Task: estimate the r2SCAN+rVV10 result for monoclinic strontium dialuminate [C2/c].
Answer: ρ 3.28 g/cm3, ΔE vs. competing phases 30 meV per atom and cohesive energy of the solid 6.42 eV per atom
In the lab, SrAl4O7 (β, orthorhombic, Cmme) shows a density of 4.84 g/cm³ (single crystal, X-ray density, phase prepared at high pressure).

Q: What does HSE06, on the structure from r2SCAN give for Er3O4Cl [Cmcm]?
A: The high-frequency dielectric constant (HSE06) is 3.42.

Task: estimate the r2SCAN meta-GGA result for the (103) tetragonal Cu6 Sc1 Si2 surface [P4/mmm].
Answer: WF 4.4 eV

Task: estimate the HSE06+D3 result for orthorhombic Na2 Ni1 O2 [Cmc2<sub>1</sub>].
Answer: formation energy -1.5 eV per atom